At the PBE0-D3(BJ)//ωB97X-D3(BJ) level, F atom loss from gaseous SiF(NH2)2 to form Si(NH2)2 (remark: not checked against measurements) shows a BDE(0 K) of 4.56 eV.

At the binary-encounter-Bethe (BEB) theory on Hartree-Fock orbitals with an ωB97M-V threshold level, gaseous CoCp(C2H4) (name: (cyclopentadienyl)(ethylene)cobalt) (remark: not checked against measurements; Hartree-Fock's electronic state may differ from DFT's) shows a k_ion (Maxwellian electrons, kBT = 2 eV) of 9.2e-16 m³/s, a k_ion (Maxwellian electrons, kBT = 3 eV) of 5.5e-15 m³/s, a k_ion (Maxwellian electrons, kBT = 5 eV) of 2.9e-14 m³/s and a k_ion (Maxwellian electrons, kBT = 10 eV) of 1.3e-13 m³/s.

According to DFT (r2SCAN), Rh_i in a-SiN:H ([H] = 20 at.%) (net charge +3, mean of per-cell minimum-energy sites) (remark: this method missed its lab check; the glass is a bond-switching model; the guest binds to a flaw of the glass in some cells) has a distance between Rh and the closest atom of 1.72 Å.

According to LAK ΔSCF on r2SCAN geometries, an O atom (of a hydroxyl; neighbours Ga at 1.92 Å (which has 5 O), Zn at 2.03 Å (5 O), In at 2.35 Å (4 O); H at 0.975 Å; 0.98 Å from the defect) at interstitial H (charge -1; as a hydroxyl; nearest metals Ga at 2.4 Å, Zn at 2.6 Å, Ga at 2.6 Å, Ga at 2.6 Å and In at 2.9 Å) in amorphous mixed oxide of indium, gallium and zinc in the atomic proportions 2:1:1 (remark: a learned potential made the glass; the structure isn't a minimum in HSE06; metals trap two of the electrons, and in HSE06 such forms are almost never as stable as charge +1; includes a lasting rearrangement of the glass; without the cell's charged background, about 0.2 eV higher per unit of positive charge) has an O 1s BE shift vs. mean O BE of the defect-free film of 2.59 eV.

According to rev-vdW-DF2//r2SCAN+rVV10, SiF4 adsorbed on the bare a-InGaZnO4 surface (a = amorphous) (molecularly adsorbed at 0.86 per nm²) (remark: not checked against measurements; one small patch, and a learned potential made the glass) has an adsorbate binding energy Eb (more negative = stronger binding) of -1.41 eV.

At the ωB97M-V//PBE0-D3(BJ) level, the gas-phase reaction GeH3(NHMe) → GeH3 + NHMe (remark: not checked against measurements) shows a bond dissociation enthalpy, ΔH_298 of 316.2 kJ/mol, a ΔGr at 298 K and 1 bar of 269 kJ/mol, a ΔGr at 500 K and 1 bar of 236 kJ/mol and a ΔGr at 700 K and 1 bar of 204 kJ/mol.

According to PBE0-D3(BJ)//ωB97X-D3(BJ), the O-loss channel forming TeF⁻ in DEA to gaseous TeOF (remark: not checked against measurements) has a thermochemical reaction threshold ΔE(0 K) of 1.76 eV.

At the transition-state theory on RPBE//r2SCAN+rVV10 level, the reaction Cl* + H* → HCl(g) (recombinative desorption) at two neighbouring top atoms (Si-Cl and Ge-H) on Si(111) surface with all other surface sites capped by H (1.15 nm² simulation cell) (remark: r2SCAN+rVV10 missed its lab check on barriers; a state with two lone dangling bonds may have a lower, spin-polarized form; the products lie above the transition state; the saddle may be that of another motion) shows a log10(k/s⁻¹) at 400 °C of -3.7, a log10(k/s⁻¹) at 600 °C of 0.5, a log10(k/s⁻¹) at 800 °C of 3.1 and a log10(k/s⁻¹) at 1000 °C of 4.9.

At the DFT (PBEsol) level, dysprosium-doped wurtzite GaN (25% of cation sites) (fully relaxed, single Ga36Dy12N48 SQS) (remark: not checked against measurements) shows a stiffened longitudinal acoustic velocity along c of 6.08 km/s.

According to DD-r2SCAN, Ca on Al's site in wurtzite AlN (P63mc) (in its lowest form at each charge) (remark: not checked against measurements) has an ε(0/−1) − Ev of 1.57 eV, a dε(0/-1)/dP, referenced to the VBM of 3 meV/GPa and a ∂(E_CBM − ε(0/-1))/∂P of 41 meV/GPa.

According to B2GP-PLYP-D3(BJ)//ωB97X-D3(BJ), the gas-phase dissociative ionization e⁻ + ZnCl(acac) → ZnCl + acac⁺ (rearranged) + 2 e⁻ (acac: acetylacetonato) (remark: not checked against measurements) has a thermochemical reaction threshold ΔE(0 K) of 12.57 eV.

According to transition-state theory on rev-vdW-DF2//r2SCAN+rVV10, the reaction C2H5S* → C2H5* + S* at a full inhibitor layer of ethanethiol (bound by EtSH → C2H5S* + ½ H2; 6.3 per nm²) on clean (0001) surface of ruthenium (1.57 nm² periodic slab model) (remark: r2SCAN+rVV10 missed its lab check on layers' densities and losses; its electronic state is in doubt; the loss may only thin the layer; the product can fall back, so it assumes a further step that takes 1 s; the products may lie far above their lowest places) has a log10 of net reaction events per site per second at 150 °C, disregarding competing reactions of -0.1, a log10 of net reaction events per site per second at 250 °C, disregarding competing reactions of -0.1, a log10 of net reaction events per site per second at 350 °C, disregarding competing reactions of -0.1 and a log10 of net reaction events per site per second at 450 °C, disregarding competing reactions of -0.1.

According to ωB97M-V//ωB97X-D3(BJ), gaseous Ir(EtCp)(C2H4)2 (name: (ethylcyclopentadienyl)bis(ethylene)iridium) (remark: not checked against measurements; the ion is at best metastable) has an adiabatic electron affinity of -0.60 eV and a vertical detachment energy of the anion of 0.41 eV.

At the DD-PBE0 on HSE06 geometries level, a Ti-on-Ga substitution paired with a Ga-site vacancy in monoclinic Ga2O3 (charge 0, spin 1, on the Ga site with 4 O at a mean 1.84 Å and the Ga site with 4 O at a mean 1.84 Å, about C2h symmetry, nucleus: Ga with 4 O at 1.83 to 1.88 Å, 3.25 Å from the atom with the most spin, mean of 4 alike) (remark: the isotropic part lacks core polarization) shows an A_iso(⁶⁹Ga) of -1.51 MHz and an axial hyperfine coupling constant b of ⁶⁹Ga (with A∥ = a + 2b) of 0.20 MHz.

According to DD-PBE0 on HSE06 geometries, a substitutional Mn dopant in Si (charge -1, spin 2, about Cs symmetry, nucleus: Si with 3 Si at 2.33 Å and 1 Mn at 2.43 Å, 2.43 Å from the atom with the most spin) (remark: may be spin-contaminated; the isotropic part lacks core polarization) has a ²⁹Si isotropic hyperfine coupling constant of 15.3 MHz and a b(²⁹Si) (A∥ = a + 2b) of -0.94 MHz.

At the ωB97M-V//ωB97X-D3(BJ) level, the gas-phase dissociative ionization e⁻ + GaCl2(NEtMe) → GaCl(NEtMe)⁺ + Cl + 2 e⁻ (remark: not checked against measurements) shows a thermochemical reaction threshold ΔE(0 K) of 11.26 eV.

According to r2SCAN+rVV10, an unsupported 5-cation-layer (111) slab cleaved from ferroelectric o-ZrO2 (Pca21) (polar axis [001], (1×2) surface cell of 92 Å² with 3 × (F⁻ adsorbed on the P+ surface, F substituted for O on the P− surface)) (remark: not checked against measurements) has an effective coordination number (ECN) in cation layer 1, counting from the positively polarised face of 5.8, an effective coordination number (ECN) in cation layer 2, counting from the positively polarised face of 6.9, an effective coordination number (ECN) in cation layer 3, counting from the positively polarised face of 6.7, an effective coordination number (ECN) in cation layer 4, counting from the positively polarised face of 6.7 and an effective coordination number (ECN) in cation layer 5, counting from the positively polarised face of 5.9.

At the r2SCAN+rVV10 level, single Sb atom on freestanding GaS monolayer with one S vacancy in the top S layer (adsorption geometry, approach from the underside) (remark: this method missed its lab check) shows a height relative to the layer mid-plane (negative below) of -5.53 Å.

According to harmonic transition-state theory on RPBE//rev-vdW-DF2, the reaction AlClF* → AlF* + Cl* on Al-terminated RuAl(100) has a log10(k1/s⁻¹), forward step, T = 200 °C of 9.1, a log10(k1/s⁻¹), forward step, T = 300 °C of 9.8, a log10(k1/s⁻¹), forward step, T = 400 °C of 10.3 and a log10 of the reverse reaction rate per site in s⁻¹ at unit coverages and 300 °C of 10.2.

At the LC-ωPBE-D3(BJ)/SMD//B3LYP-D4 with no outer waters level, the aqueous conversion of [Zn(C4H5NO4)(H2O)3] (octahedral, singlet, ligand bound by 1 amine N and 2 carboxyl O) to [Zn(C4H5NO4)(H2O)4] (octahedral, singlet, ligand bound by 1 amine N and 1 carboxyl O) (balanced by liquid water; ligand, in any protonation state: L-aspartate) (remark: not checked against measurements) shows a standard free energy change ΔG° at 25 °C of 20.9 kJ/mol.

At the ωB97M-V//ωB97X-D3(BJ) level, the RhI⁺ + O dissociation pathway of isolated RhOI⁺ (remark: not checked against measurements; unsure, as CCSD(T) disagrees; includes a large, rough spin-orbit shift; a ground state's spin is unsure) shows a ΔE of dissociation at 0 K of 2.56 eV.

At the HSE06 on r2SCAN geometries level, an O atom (bonded to 2 In and 1 Zn; 3.17 Å from the defect) at interstitial H (charge -1; as H on metal; nearest metals In at 1.8 Å, In at 2.1 Å, Zn at 2.2 Å, Zn at 2.8 Å and Ga at 3.0 Å) in amorphous mixed oxide of indium, gallium and zinc in the atomic proportions 4:1:1 (remark: such values missed their lab check; a learned potential made the glass; the structure isn't a minimum in HSE06; usually not the lowest form at this charge) shows a ¹⁷O quadrupolar coupling constant C_Q of 2.26 MHz.

At the ωB97M-V/SMD//B3LYP-D4 level, Ge-Ge bond cleavage by HF in the germanium cluster model GeH2(OH)-GeH3 in water (3 additional explicit H₂O, etchant at 1 mol L⁻¹, associative reaction path) (remark: this method missed its lab check; ωB97M-V's barriers for Ge and SiGe are far above those from measured etch rates) shows a free energy of activation ΔG_act (25 °C, max. rise from reactants or any prior minimum) of 140.8 kJ/mol, a log10 of the per-bond transition state theory rate in s⁻¹ at 25 °C in 1 M etchant of -11.9 and a log10 k_Eyring (second order, per bond, k in L mol⁻¹ s⁻¹, dilute limit, 25 °C) of -11.9.

At the RPBE//rev-vdW-DF2 level, the reaction SiH2Cl2* → SiH2Cl* + Cl* on Si-terminated ZrSi2(021) (axes c < a < b) (remark: DFT didn't follow the whole path; the reactant is unbound in this method, so this means little) shows an activation energy from the adsorbed reactant of 0.29 eV.